| Crystal | System | Functional | Remark | ΔWF upon coating (vacuum-level offset, band bending not included) [eV] |
|---|---|---|---|---|
| bare Cu2O(111) surface | ordered monolayer of the thiol C11H22S (R-SH → RS* + H*, R = undec-10-enyl, H* on a surface anion), packing density 4.84 molecules/nm², 3 per supercell | BEEF-vdW on rev-vdW-DF2 geometries | this kind of calculation missed its lab check; such changes were mostly too negative; a non-stoichiometric surface may be more stable; the molecules pull a cation off the surface, and may etch it | -0.93 |